First-principles data

[HSE06-D3(BJ)//r2SCAN+rVV10] amorphous HfO2 with 6.7×10¹⁴ OH/cm², reaction HexSH → C6H13S* + H* (by S-H scission; HexSH = hexanethiol), cell footprint 1.19 nm² (remark: not checked against measurements; one patch of a glass that a learned potential made; other bonds change too): ΔE_rxn (separated reactants → adsorbed products) = -1.18 eV
[r2SCAN+rVV10//rev-vdW-DF2] reaction Rh(EtCp)(cod)* + O* → Rh(EtCp)* + cyclo[CH(O)CH2CH2CHCHCH2CH2CH]* on Rh(111), cod: 1,5-cyclooctadiene (remark: this method puts whole depositions too far uphill; the slab's lower magnetic state isn't used): reaction energy for separately adsorbed reactants and products = -0.99 eV
[rev-vdW-DF2] the reaction Ir(cod)(Cp)* → Ir(cyclo[CCHCHCHCH])(cod)* + H* on Ir(111), cod: 1,5-cyclooctadiene (remark: this method puts whole depositions too far uphill): reaction energy for separately adsorbed reactants and products = -2.82 eV
[HSE06-D3(BJ)//r2SCAN+rVV10] otherwise H-passivated Ge(001)-2×1 surface, reaction SiH3* + H* → SiH2* + H2(g) (elimination from an adsorbed fragment; the group's H leaves with the other site's H) at neighbouring atoms of two dimers in one row (Ge-SiH3 and Ge-H), cell cross-section 2.56 nm² parallel to the surface (remark: not checked against measurements; the path's product lies well above the lowest): E_rxn to fully separated products = 2.16 eV, surface reaction energy excluding product desorption = 2.07 eV, energy cost of desorbing the gaseous product from the surface = 0.09 eV
[RPBE//rev-vdW-DF2] splitting of an adsorbed CHCCHC molecule into 2 CHC adspecies on Ru(10-11) (remark: not checked against measurements): reaction energy for separately adsorbed reactants and products = -0.22 eV
[HSE06-D3(BJ)//r2SCAN+rVV10] wurtzite CoO(0001) with 5.7 bridging OH per nm² (a model of native cobalt oxide), reaction pyridine → C5H4N* + H* (by C-H scission), cell footprint 1.40 nm² (remark: not checked against measurements; other bonds change too): ΔE_rxn (separated reactants → adsorbed products) = -0.66 eV
[r2SCAN+rVV10//rev-vdW-DF2] the reaction C2H6* → 2 CH3* on Mo(321) (remark: not checked against measurements): reaction energy for separately adsorbed reactants and products = -1.25 eV
[r2SCAN+rVV10//rev-vdW-DF2] SiHCH2CHCH2* → SiCH2CHCH2* + H* on Co/Si-terminated CoSi2(110) (remark: not checked against measurements; the surface itself rearranges): reaction energy for separately adsorbed reactants and products = -0.01 eV
[RPBE//rev-vdW-DF2] the reaction Al(C2H5)2* + ScBr3* → Al(C2H5)2Br* + ScBr2* on Al/Sc-terminated Al3Sc(111) (remark: this method puts whole depositions too far uphill): reaction energy for separately adsorbed reactants and products = 0.84 eV
[optB88-vdW//rev-vdW-DF2] C2H5_ads → CH3CH_ads + H_ads on silicon-terminated Mo5Si3(110) (remark: not checked against measurements): reaction energy for separately adsorbed reactants and products = -0.06 eV
[RPBE//rev-vdW-DF2] *CH3CH(CH3)N → *CH3C(CH3)N + *H over Cu(111) (remark: not checked against measurements): reaction energy for separately adsorbed reactants and products = -0.04 eV
[rev-vdW-DF2] elementary step *HF → *F + *H on the Si-terminated tetragonal MoSi2(112) surface (remark: not checked against measurements): reaction energy for separately adsorbed reactants and products = -1.98 eV
[RPBE//rev-vdW-DF2] SiH2N(CH3)2_ads → SiHN(CH3)2_ads + H_ads on silicon-terminated Mo3Si(110) (remark: not checked against measurements): reaction energy for separately adsorbed reactants and products = 0.46 eV
[rev-vdW-DF2] HCOOH* + Cl* -> HCOO* + HCl* on Ni (111) (remark: not checked against measurements): reaction energy for separately adsorbed reactants and products = 0.98 eV
[optB88-vdW//r2SCAN+rVV10] amorphous SiO2 with 4.1×10¹⁴ OH/cm², reaction O-H* + AlMe2(OiPr) → O-AlMe(OiPr)* + CH4 (AlMe2(OiPr) = isopropoxodimethylaluminium) at a full inhibitor layer of (dimethylamino)trimethylsilane (bound by SiMe3(NMe2) + H* → SiC3H9* + C2H7N; 2.8 per nm²), less one molecule per cell,, cell footprint 1.45 nm² (remark: not checked against measurements; one patch of a glass that a learned potential made; the slab has a lower form): ΔE_rxn (separated reactants → adsorbed products) = -2.20 eV
[ωB97M-V//r2SCAN+rVV10] a-Si3N4 slab terminated by NH2 (4.3 nm⁻²) and NH (4.3 nm⁻²), reaction [CH3O3S]* + Hf(NMe2)4 → NMe2* + [CH3O3S]Hf(NMe2)3 (Hf(NMe2)4 = tetrakis(dimethylamido)hafnium) at a full inhibitor layer of methanesulfonic acid (bound by MeSO3H + NH2* → CH3SO3* + NH3; 3.4 per nm²), cell footprint 1.16 nm² (remark: not checked against measurements; its edge-sharing tetrahedra may be unusually reactive; one patch of a glass that a learned potential made; the slab has a lower form): ΔE_rxn (separated reactants → adsorbed products) = -1.54 eV, ΔE_rxn (separated reactants → separated products) = -0.52 eV
[rev-vdW-DF2//r2SCAN+rVV10] Al(111) with a terrace H coverage of 8.2 nm⁻², etch step *AlH2 + *H → AlH3(g) (the Al is an adatom, and takes H from the terrace), simulation cell with a 1.10 nm² cross-section parallel to the surface (remark: not checked against measurements): ΔE to the separated products = 0.51 eV, reaction energy excluding product desorption = -0.36 eV, desorption energy of the gaseous reaction product = 0.86 eV, ΔE_rxn with the product adsorbed in its lowest-energy form found = -0.51 eV, desorption energy of the gaseous product relative to its most stable adsorbed state found = 1.01 eV
[rev-vdW-DF2//r2SCAN+rVV10] amorphous Al2O3 with 7.2×10¹⁴ OH/cm², reaction acetone → C3H5O* + H* (as an enolate), cell footprint 1.11 nm² (remark: not checked against measurements; one patch of a glass that a learned potential made; other bonds change too; the slab has a lower form): adsorbed-product state energy with respect to the isolated reactants (with annealing of the surface) = -0.59 eV
[rev-vdW-DF2 on r2SCAN+rVV10 geometries] amorphous Si2N2O, reaction Si-N + H2O → Si-OH + H-N of one molecule with one Si-N bond, at one 1.87 Å bond picked for a low product, with the attacked Si bonded to 1 O and 3 N, and the leaving N to 3 Si at angles of 89° and 153° to the bond (remark: the same calculation in r2SCAN+rVV10 missed its lab check on reaction energies; a learned potential made the glass): Δ_rE relative to the infinitely separated molecule and glass, negative if exoergic = -1.60 eV
[r2SCAN+rVV10] hydrogenated amorphous silicon carbonitride (SiCN:H) with 39% H (modelled as Si36N22C28H54), reaction Si-CH3 + H2S → Si-SH + CH4 of one molecule with one Si-CH3 bond, at one 1.87 Å bond picked as typical, with the attacked Si bonded to 1 H and 3 C, and the leaving C to 3 H and 1 Si at angles of 105°, 113° and 114° to the bond (remark: this method missed its lab check on reaction energies; the glass is a bond-switching model): ΔE_r (free gas + empty glass → reacted glass + free gaseous byproduct, < 0 if favorable) = -0.85 eV
[r2SCAN+rVV10//rev-vdW-DF2] CCCCC* dissociation into CCCC* and C* on the Si-terminated IrSi(011) surface (lattice parameters b < a < c) (remark: not checked against measurements): reaction energy for separately adsorbed reactants and products = 0.87 eV
[rev-vdW-DF2] NH3* dissociation to NH2* + H* on Si-terminated PtSi(011) (cell axes ordered b < a < c) (remark: not checked against measurements): reaction energy for separately adsorbed reactants and products = -0.60 eV
[optB88-vdW//rev-vdW-DF2] CH3NH* → CH2NH* + H* on Al/Ni-terminated NiAl(110) (remark: not checked against measurements): reaction energy for separately adsorbed reactants and products = 0.45 eV
[RPBE//rev-vdW-DF2] the reaction SiHI* → SiI* + H* on Si-terminated NiSi2(111) (remark: not checked against measurements): reaction energy for separately adsorbed reactants and products = -0.18 eV